First-principles data

CrTiZrN3 in Imm2 / GGA-PBEsol / density of states N(E) averaged over approximately EF ± 0.2 eV 0.350 states/eV per atom / spin polarisation of the electronic states near the Fermi level -15.91 % / highest spin moment of any atom 2.322 μ_B
Ge3Sn3N8 in R-3m / r²SCAN / unit-cell edge length a 6.122 Å / cell parameter along the c axis 14.96 Å
Ga3PAs2 in P3m1, neutral P_Ga (site 3 of 6), 36-atom cell, from the pure elements / rSCAN (remark: doubtful: it includes the strain energy of another functional's geometry) / formation energy E_f 3.09 eV
Ni2InSb in Pmn21 / SevenNet-0 (machine-learned potential) / atomic volume 16.6 Å³/atom
K2CuAs(010) in Cmcm, 15.2 Å film / GGA-PBE / surface formation energy 0.53 J/m2
Ti7NbC4 in R3m / GGA-PBE / unit-cell edge length a 6.131 Å / cell parameter along the c axis 14.96 Å
Sn5Sb in Cm / GGA-PBE / closest atom–atom distance 3.062 Å
L10 CoPt in P4/mmm, (110) surface, 7.6 Å film / GGA-PBE / surface formation energy 2.17 J/m2
Al3GaAs4 in Cm / SCAN / calculated bandgap energy 1.42 eV; vs expt.: Ga0.25Al0.75As (alloy, F-43m): band gap 2.0 eV (300 K, indirect, Schottky barrier photoresponse)
In2BAs3 in Cm / PET-OMAD-S (machine-learned potential) / atomic volume 22.5 Å³/atom
TaWSe4 in P-6m2, P_Se (next to 3 Ta), 1 in 16 / rev-vdW-DF2 / unit-cell edge length a 3.372 Å / cell parameter along the c axis 12.95 Å / ⟨dNN⟩ (dopant site, 3-fold coordination) 2.442 Å / ΔV_atom/V_atom -0.551 %
Ga7AsSb6 in R3m, Se substituting for Sb (site 2 of 6), 16.7% Se / r2SCAN+rVV10 / density of states N(E) averaged over approximately EF ± 0.4 eV 0.135 states/eV per atom